DFT results

compound & symmetry & measured & theory & remark & result \\
\hline
ZnTa$_{3}$Ga & Cmmm, #65 & - & PET-OMat-S (machine-learned potential) & - & compression modulus 176 GPa \\
rock-salt ScN & Fm-3m & smallest direct gap 2.1 eV (rock-salt) & optB88-vdW & doubtful: the gap is so narrow that the bands may be crossed or inverted & calculated E$_{g}$ (direct) 0.940 eV \\